## platinum nickel germanide (Pt2NiGe2) (Amm2, No. 38), under 7.5 GPa pressure
PBE results
density of states within about 0.2 eV of the Fermi level: 0.404 states/eV per atom

## gold copper indium antimonide (Au2Cu2InSb) (I4mm, No. 107)
PBEsol results
density of states within about 0.2 eV of the Fermi level: 0.304 states/eV per atom